Simulation summary

We ran HISS on the Ga1 Ni1 V4 (1 0 0) surface in Cmmm (9.8 Å film) (remark: doubtful: it includes the strain energy of another functional's geometry) and found that its surface formation energy is 2.62 J m-2. When germanium on the vanadium site (Ge_V) in zircon-type LuVO4 (1 in 6) is calculated with r2SCAN, the total spin moment m_s of the cell is 1 μB and the maximum site-projected spin moment is 0.171 μB. When antimony on the tellurium site (Sb_Te) in Pt3 S4 Te2 in C2/m (1 in 6) is calculated with r2SCAN+rVV10, the computed E_LUMO − E_HOMO is 0.000 eV. When a 2D slab of Nb1 Te6 Zr2 in C2/m (1 layer) is calculated with HISS, the workfunction is 4.88 eV. We ran r2SCAN on the Bi1 La1 O3 (0001) surface in R-3 (9.9 Å film) and found that its surface formation energy is 1.07 J m-2. We ran LDA on Pd1 Pt1 S2 Se2 in C2/m (remark: doubtful: it includes the strain energy of another functional's geometry) and found that its ΔE_f is -0.37 eV per atom. We ran HSE06 on the F8 Si1 Zn2 (1 0 0) surface in C2/m (8.7 Å film) and found that its average nearest-neighbor distance is 1.795 Å, its distance between the top and bottom atomic planes of the slab is 6.948 Å and its closest atom–atom distance is 1.599 Å. When a neutral Nb vacancy (3-fold site) in NbN in P-62m (36-atom cell) is calculated with PBEsol, the density of states N(E) averaged over approximately E_F ± 0.4 eV is 0.228 states/eV per atom. We ran r2SCAN on the Co1 Ge2 Ni1 (0 1 0) surface in Pmn2_1 (5.3 Å film) and found that its density of states N(E) averaged over approximately E_F ± 0.2 eV is 0.947 states/eV per atom. When a neutral Si vacancy (site 2 of 5) in Mo4Ge3Si5 in P4mm (48-atom cell) is calculated with HSE06, the density of states N(E) averaged over approximately E_F ± 0.4 eV is 0.218 states/eV per atom. When the Au2 Ba1 P4 (1 0 0) surface in Fddd (4.9 Å film) is calculated with HSE06, the valence band maximum below the vacuum level is 3.80 eV. When the (0001) surface of Ga3Bi in P63/mmc (6.9 Å film) is calculated with LDA (remark: doubtful), the density of states N(E) averaged over approximately E_F ± 0.2 eV is 0.506 states/eV per atom. We ran PBEsol on a neutral vacancy on the yttrium sublattice (V_Y) in Ge2 Rh1 Y1 Zn1 in I-4m2 (25-atom cell, from the pure elements) and found that its ΔE_f is 4.26 eV. We ran r2SCAN on the In1 Pd2 Sr1 (10-10) surface in P6_3/mmc (4.0 Å film) and found that its surface formation energy is 1.12 J m-2. We ran vdW-DF on Ba6Mg2In in Fmmm and found that its density of states N(E) averaged over approximately E_F ± 0.2 eV is 0.820 states/eV per atom. When a neutral vacancy on the oxygen sublattice (V_O) (2-fold site) in Ag1 Cr2 O8 Sc1 in I-4m2 (36-atom cell) is calculated with r2SCAN, the total spin moment m_s of the cell is 2 μB and the maximum site-projected spin moment is 1.039 μB. When Au substituting for Ir in ZrIr2Cu in P4/mmm (25% Au) is calculated with r2SCAN, the density of states N(E) averaged over approximately E_F ± 0.4 eV is 0.274 states/eV per atom. We ran r2SCAN on the ordered Ta0.8Nb0.2 (0 0 1) surface in I4/m (6.6 Å film) and found that its average nearest-neighbor distance is 2.757 Å, its distance between the top and bottom atomic planes of the slab is 4.856 Å and its closest atom–atom distance is 2.744 Å. When sulfur on the nitrogen site (S_N) (next to 5 Hf and 1 Zr) in C3 Hf5 N3 Zr1 in Amm2 (16.7% S) is calculated with rMS-RPBEl, the density of states N(E) averaged over approximately E_F ± 0.4 eV is 0.220 states/eV per atom. When Y3Sc3AsS5 in Cm is calculated with PBEsol, the computed energy band gap is 0.00 eV. We ran HSEsol on the Mo2 Ru1 Te4 (0 1 0) surface in P-1 (13.9 Å film) (remark: doubtful: it includes the strain energy of another functional's geometry) and found that its surface formation energy is 0.28 J m-2. We ran HSE06 on tin on the arsenic site (Sn_As) (site 2 of 2) in ordered GaAs0.5Sb0.5 in P1 (1 in 8) and found that its substitution energy is 1.58 eV. When the I3 In2 Na1 (0 0 1) surface in Immm (21.5 Å film) is calculated with TM (remark: doubtful: it includes the strain energy of another functional's geometry), the surface formation energy is 0.16 J m-2. When Ca1 Pt2 Y1 in Amm2 is calculated with PET-OMAD-S (machine-learned potential), the atomic volume is 21.6 Å3/atom. We ran MACE-MPA-0 (machine-learned potential) on a neutral silver-on-palladium antisite (Ag_Pd) in Ag2 Pd3 S1 in P4_132 (24-atom cell, from the pure elements) and found that its ΔE_f is 0.67 eV. When Pb5 S8 Sn3 in Pmm2 is calculated with PBEsol, the computed energy band gap is 0.00 eV. When a neutral Mo vacancy in ZrV4Mo in F-43m (24-atom cell) is calculated with revTPSS, the density of states N(E) averaged over approximately E_F ± 0.4 eV is 1.334 states/eV per atom. We ran r2SCAN on the (010) surface of MnBiSe2Br in Pnma (8.0 Å film) (remark: not the ground state) and found that its maximum site-projected spin moment is 4.510 μB. When a neutral vacancy on the nitrogen sublattice (V_N) (site 5 of 5) in ordered Ga0.4Al0.6N in R3m (40-atom cell) is calculated with N12 (remark: doubtful: the moment doesn't fit the electron count, so bands are partly filled on this k-mesh), the total spin moment m_s of the cell is 0.562 μB and the maximum site-projected spin moment is 0.032 μB. We ran BEEF-vdW on a neutral vacancy on the yttrium sublattice (V_Y) (7-fold site) in Ga1 Ir4 Y4 in C2/m (27-atom cell) and found that its density of states N(E) averaged over approximately E_F ± 0.4 eV is 0.577 states/eV per atom. We ran r2SCAN on Au1 Ga2 Pt1 in P-3m1 and found that its ΔE_f is -0.46 eV per atom. When S substituting for Cl (site 2 of 3) in TiN3Cl3 in P-1 (1 in 12) is calculated with r2SCAN+D3(BJ), the total spin moment m_s of the cell is 1 μB and the maximum site-projected spin moment is 0.603 μB.